Simulation summary

1. reaction Rh(acac)(cod)* → Rh(cod)* + acac* on Rh(111) precovered with 5.1 O per nm², 1.57 nm² cell, acac: acetylacetonate, cod: 1,5-cyclooctadiene: rev-vdW-DF2 (remark: this method missed its lab check on clean surfaces' barriers; DFT didn't follow the whole path) E_TS − E_IS, with the adsorbed reactant as initial state 0.36 eV, apparent activation energy relative to the gas-phase reactant -1.52 eV
2. the reaction (CH3)2NNH2* → N(CH3)2* + NH2* on Ir(111) precovered with 2.9 PF3 per nm², 1.03 nm² cell: optB88-vdW//rev-vdW-DF2 (remark: the same calculation in rev-vdW-DF2 missed its lab check on clean surfaces' barriers) E_TS − E_IS, with the adsorbed reactant as initial state 0.21 eV, E_TS(covered) − E_TS(clean), both relative to the gas phase -0.18 eV